Task: estimate the HSE06 ΔSCF on r2SCAN geometries result for Zr substituting for Sc in C-type scandium(III) oxide (charge +1, on the Sc site with 6 O at 2.08 to 2.16 Å, atom: O with 1 Zr at 2.08 Å and 3 Sc at 2.12 to 2.20 Å, 2.1 Å from the defect) (remark: such values missed their lab check).
Answer: core-level O 1s binding-energy shift (relative to the perfect crystal) 0.65 eV